Calculated properties

1. diamond cubic Si, Se at a substitutional site, charge +1, spin 1/2, about Td symmetry, nucleus: Si with 4 Si at 2.34 to 2.36 Å, 2.34 Å from the atom with the most spin, mean of 12 alike: r2SCAN on HSE06 geometries net unpaired spin inside the atomic Voronoi polyhedron 0.006 electrons
2. ordered Hf0.5Zr0.5O2 (Pc), vacant Hf site complexed with a vacant O site, polar orthorhombic phase, Hf and Zr in alternate (001) planes, charge -3, spin 1/2, on the O site with 2 Hf and 1 Zr at a mean 2.11 Å, about C1 symmetry, nucleus: Zr with 7 O at 2.04 to 2.28 Å, 3.55 Å from the atom with the most spin: HSE net unpaired spin inside the atomic Voronoi polyhedron 0.011 electrons, atomic s spin population ρs (PAW sphere) 0.004 electrons, d-orbital spin population in the atom's PAW sphere 0.008 electrons
3. monoclinic HfO2 (P21/c), C replacing O complexed with C replacing O, charge -1, spin 1/2, on the O site with 4 Hf at a mean 2.20 Å and the O site with 3 Hf at a mean 2.08 Å, about C1 symmetry, nucleus: C with 1 C at 1.47 Å and 4 Hf at 2.12 to 2.35 Å, part of the defect, 1.47 Å from the atom with the most spin: r2SCAN on HSE06 geometries net unpaired spin inside the atomic Voronoi polyhedron 0.199 electrons
4. monoclinic ZrO2 (P21/c), N on O's site next to interstitial H, charge +1, spin 1/2, on the O site with 3 Zr at a mean 2.09 Å, about C1 symmetry, nucleus: Zr with 6 O at 2.10 to 2.22 Å, 1 N at 2.22 Å and 1 H at 2.38 Å, 2.22 Å from the atom with the most spin: DD-PBE0 on HSE06 geometries (remark: this charge is never the stable one) net unpaired spin inside the atomic Voronoi polyhedron -0.003 electrons
5. beta-Si3N4 (P63/m), Fe at an interstitial site, charge +2, spin 2, about Ci symmetry, nucleus: Si with 4 N at 1.72 to 1.78 Å, 3.47 Å from the atom with the most spin, mean of 2 alike, the 3rd highest in isotropic coupling's size of 3 such: HSE net unpaired spin inside the atomic Voronoi polyhedron 0.002 electrons, d-orbital spin population in the atom's PAW sphere 0.001 electrons
6. HfSiO4 (I41/amd), B replacing Si, charge 0, spin 1/2, about Cs symmetry, nucleus: Hf with 8 O at 2.11 to 2.33 Å, 3.94 Å from the atom with the most spin: DD-PBE0 on HSE06 geometries net unpaired spin inside the atomic Voronoi polyhedron 0.000 electrons
7. alpha-quartz SiO2 (P3221), N on O's site next to N on O's site, charge -1, spin 1/2, about C1 symmetry, nucleus: Si with 1 N at 1.63 Å and 3 O at 1.64 to 1.65 Å, 3.56 Å from the atom with the most spin: PBEsol on HSE06 geometries (remark: HSE06, which gave the structure, may spread the hole too far) net unpaired spin inside the atomic Voronoi polyhedron 0.013 electrons
8. 4H-SiC (P63mc), Cl replacing C complexed with O at an interstitial site, 4H polytype, charge 0, spin 1/2, on the quasi-cubic site of C, about Cs symmetry, nucleus: Si with 3 C at 1.85 Å, 1 Cl at 2.21 Å and 2 Si at 2.59 Å, with the most spin: r2SCAN on HSE06 geometries net unpaired spin inside the atomic Voronoi polyhedron 0.337 electrons